Calculated properties

At the DD-PBE0 on HSE06 geometries level, the (Si_Ga–N_As) defect complex in zinc-blende gallium monoarsenide (0 charge state, S = 1/2, symmetry close to Cs) (remark: this charge is never the stable one; probably depends on the cell's size) shows a total spin-up minus spin-down population of the As atoms of 0.40 electrons, a total spin-up minus spin-down population of the Ga atoms of 0.46 electrons, a total spin-up minus spin-down population of the N atoms of 0.06 electrons and a total spin-up minus spin-down population of the Si atoms of 0.09 electrons.